Calculated properties

Formula; Space group; Theory; Result
ThAuRbSe3; Cmcm, orthorhombic; r²SCAN+rVV10 shifted to the HSE06 gap; "real part of the refractive index for E ∥ a at 589 nm 2.84; refractive index at 589 nm for light polarized along b 2.56; real part of the refractive index for E ∥ c at 589 nm 2.84"
Ca2MgAu4Ga3; P-4m2; r²SCAN; cell volume per atom 20.7 Å^3/atom
Mg6ScY; P4/mmm, tetragonal; r²SCAN; resistivity × MFP, worst axis 16.4 ×10⁻¹⁶ Ω m²
GaCo2Gd6; Immm, orthorhombic; r²SCAN; "mean Bader atomic volume of gadolinium 24.1 Å3; mean Bader atomic volume of cobalt 24.3 Å3; mean Bader atomic volume of gallium 35.6 Å3"
AlZr2C; R-3m, rhombohedral; r²SCAN; "intensity reflection coefficient at 450 nm 47 %; intensity reflection coefficient at 550 nm 48 %; intensity reflection coefficient at 633 nm 50 %; intensity reflection coefficient at 650 nm 50 %"
MgTiNi4; F-43m; r²SCAN; "stiffness matrix element C11 254 GPa; stiffness matrix element C12 132 GPa; stiffness matrix element C44 101 GPa"
C5H11NO2S; C2/c; r²SCAN+rVV10; calculated minimum vertical gap between the valence and conduction bands 4.34 eV
AuMg2Sc; Cmcm, orthorhombic; r²SCAN; "intensity reflection coefficient at 450 nm 52 %; intensity reflection coefficient at 550 nm 66 %; intensity reflection coefficient at 633 nm 67 %; intensity reflection coefficient at 650 nm 68 %"